Simulation summary

- H-covered Si(110) with one adatom bound to each topmost Si, etch step (*Si)(*SiH)SiF2 + HF(g) + HF(g) → (*SiH)SiF3 + *SiH + HF(g) (HF breaking the Si-Si back bond, with a second HF as the proton's relay; once the site has reacted with 1 HF), simulation cell of 1.25 nm²: HSE06-D3(BJ)//r²SCAN+rVV10 (remark: its k-points omit Γ, so the gap may be too wide) calculated gap of the thin slab with its surface states (before the step) 2.49 eV, highest occupied level of the slab (before the step, relative to vacuum) -5.75 eV, lowest unoccupied level of the slab (before the step, relative to vacuum) -3.26 eV, calculated gap of the thin slab with its surface states (after the step, with any gaseous product gone) 2.55 eV, highest occupied level of the slab (after the step, with any gaseous product gone, relative to vacuum) -6.03 eV, lowest unoccupied level of the slab (after the step, with any gaseous product gone, relative to vacuum) -3.48 eV